* I loss from adsorbed SiH2I2 to give SiH2I* and I* on Ni/Si-terminated NiSi(111) with 7.8 atoms/nm² of predeposited Ni, cell cross-section 1.16 nm^2: harmonic transition-state theory on RPBE//rev-vdW-DF2 (remark: a bond is so stretched that an adsorbate may be little more than its pieces; the path may rise further; only an estimate, as no saddle converged; further bonds break past the saddle) log10 kb (s⁻¹ per site, unit coverages) at 300 °C 8.2